| formula | symmetry | case | theory | remark | highest optical phonon frequency at Γ [1/cm] |
|---|---|---|---|---|---|
| Pt-Ni compound Pt7Ni2 | P-31m | +0.8% biaxial strain in the (11-20) plane | r2SCAN | without LO-TO splitting | 196 |